Within r2SCAN disordered spins, mean field, Mn₃IrC (space group Pm-3m) (transition: Néel) is found to have a MFA antiferromagnetic ordering temperature T_N from disordered magnetic moments of 453 K. Gd₂Mg₃Ru (space group P4/mmm) (transition: Néel) was studied in r2SCAN disordered spins, mean field, where its MFA antiferromagnetic ordering temperature T_N from disordered magnetic moments equals 78 K. Within r2SCAN disordered spins, mean field, hematite (diiron trioxide) (transition: Néel) is found to have a MFA antiferromagnetic ordering temperature T_N from disordered magnetic moments of 1343 K. ferric antimonate (space group I4₁md) (transition: Néel) was studied in r2SCAN+U disordered spins, where its MFA antiferromagnetic ordering temperature T_N from disordered magnetic moments equals 323 K. Within r2SCAN disordered spins, mean field, CaMn₂Ge₂ (space group I4/mmm) (transition: Néel) is found to have a MFA antiferromagnetic ordering temperature T_N from disordered magnetic moments of 1231 K.